DFT results

Formula  Symmetry  Case  Theory  Mean atomic volume [Å³ per atom]
Cd2HgZnSe3S  Pmm2  -  r2SCAN  26.4
ordered Ba₀.₂₅Ca₀.₇₅Se  P4/mmm, no. 123  under 6 GPa pressure  r2SCAN  26.3
AuAgNi₈  P2/m, no. 10  -  PBEsol  11.9
ZrRuIrSi2  I-4m2  -  r2SCAN  15.5